Within PBEsol on HSE06 geometries, a complex of a N-on-O substitution and a Zr-on-Hf substitution in m-HfO2 (charge 0, spin 1/2, on the O site with 3 Hf at a mean 2.08 Å, about C1 symmetry, nucleus: Hf with 6 O at 2.04 to 2.23 Å and 1 N at 2.10 Å, 2.1 Å from the atom with the most spin) (remark: this charge is never the stable one; the isotropic part lacks core polarization) is found to have an A_iso(¹⁷⁷Hf) of -20.5 MHz and an axial part (A∥ − A_iso)/2 of the ¹⁷⁷Hf hyperfine tensor of -0.65 MHz.